HSE gives HfZr₃Pd₂ [P4mm, No. 99] an average DOS within approximately ±0.4 eV of the Fermi level of 0.561 states/eV per atom, a Voigt–Reuss–Hill shear modulus of 56.38 GPa, a Young's modulus E in the Hill approximation of 148.1 GPa, an elastic tensor component C11 of 227.7 GPa, an elastic tensor component C12 of 78.51 GPa and an elastic tensor component C13 of 106.4 GPa.
LDA gives SrAuSi [P63/mmc] (remark: doubtful) an average DOS within approximately ±0.4 eV of the Fermi level of 0.597 states/eV per atom.
GGA-PBEsol predicts that a neutral vacancy on the gallium sublattice in SrCo₂Ga₂ [I4/mmm, No. 139] (25-atom cell) has an average DOS within approximately ±0.4 eV of the Fermi level of 0.793 states/eV per atom, a degree of spin polarisation around EF of -17.38 %, a total spin magnetic moment of the cell of 2.178 μB and a maximum site-projected spin moment of 0.829 μB.
HSE12s gives Sc₈As₃SeS₄ [R3̄m, No. 166] an average DOS within approximately ±0.4 eV of the Fermi level of 0.340 states/eV per atom.
r2SCAN+rVV10 gives Sc₆MoAs₂ [P6̄2m, No. 189] an average DOS within approximately ±0.4 eV of the Fermi level of 0.656 states/eV per atom.
optB88-vdW predicts that neutral interstitial carbon in MgAg₂Sn [P4/mmm, No. 123] (32-atom cell) has an average DOS within approximately ±0.4 eV of the Fermi level of 0.319 states/eV per atom.
r2SCAN+SOC predicts that a substitutional germanium impurity at the aluminum site in vanadium aluminum carbide MAX phase (1 in 8) has an average DOS within approximately ±0.4 eV of the Fermi level of 0.536 states/eV per atom.
r²SCAN predicts that a neutral vacancy on the chromium sublattice in Nb₂CrFe₃ [R3̄m, No. 166] (24-atom cell) (remark: doubtful) has an average DOS within approximately ±0.4 eV of the Fermi level of 1.041 states/eV per atom, a degree of spin polarisation around EF of 5.95 % and a maximum site-projected spin moment of 2.256 μB.